Compound, Method, Computed E_g^dir [eV]
quartz-type BPO4, PBE0@PBE, 10.44